Simulation summary

hybrid DFT (HSE06) run on Rb2SbCl5 [I4mm] finished: calculated band gap = 4.11 eV
r2SCAN+rVV10 run on TlBH4 [F-43m] finished: magnetic moment = 0.00 μB per atom
hybrid DFT (HSE06) run on rock-salt CdO finished: calculated least direct gap = 2.27 eV; vs measured: smallest direct gap = 2.3 eV (rocksalt, optical band gap)
DFT (r2SCAN) run on Ti4SnN3 [P6_3/mmc] finished: volume = 11.8 Å³ per atom